Simulation summary

* NiCl2(10-14), ligand transfer Cl* + BBr3 → Br* + BClBr2, which hands Br to a top Ni atom (originally bonded to 5 Cl), 1.44 nm² cell: r2SCAN+rVV10 (remark: the saddle may be that of another motion) Br-Ni distance at the transition state (a bond that the reaction forms) 2.33 Å, B-Cl distance at the transition state (a bond that the reaction forms) 1.77 Å, B-Br distance at the transition state (a bond that the reaction breaks) 4.70 Å, Cl-Ni distance at the transition state (a bond that the reaction breaks) 3.73 Å, lower bound on the transition state's imaginary frequency 33 cm-1